Vacancy-mediated migration of Cd in RhAl [Pm-3m] (substitutional on the Rh site, paired with a Rh vacancy, chemical potentials limited by the elemental phases or spontaneous vacancy formation, competing compounds neglected) was studied in RPBE on r2SCAN geometries (remark: the same calculation in r2SCAN missed its lab check; may not be converged with the cell's size; an upper bound; diffusion in real samples may be far faster), where its activation energy for diffusion including vacancy formation in the rhodium-rich limit equals 4.50 eV and its activation energy for diffusion including vacancy formation in the aluminum-rich limit equals 2.91 eV.
Within RPBE//r2SCAN+rVV10, the removal of one surface atom as SiF3(g) on H-terminated 4H-SiC(000-1) (one H per top C atom) after adsorption of 3.1 HF per nm² (lateral cell area of 0.98 nm²) (remark: not checked against measurements; a rebuilt layer, which a real surface needn't reach; an upper bound; on the hexagonally stacked one of this polytype's two terraces) is found to have an energy of removal at the most favourable site found, using surface ligands where any are needed of 3.24 eV.
Ge(110), with one H on each top Ge atom, after replacing 2.2 H per nm² by Cl (1.36 nm² cell) was studied in r2SCAN+rVV10, where its number of back bonds broken in the simulation cell equals 0.
Within ωB97M-V/SMD//B3LYP-D4, the 2nd intermediate of Si-O scission in SiO2 wet etching (etchant H3PO4, water solvent, cluster model SiF3-OSi(OH)3) (2 further explicit waters, etchant at 1 mol/L, associative path; at this point: adduct) is found to have a Wiberg bond order between the central Si and the leaving O of 0.56, an intrinsic atomic orbital partial charge on the central silicon atom of 1.97 e and an IAO atomic charge on the departing O atom of -1.04 e.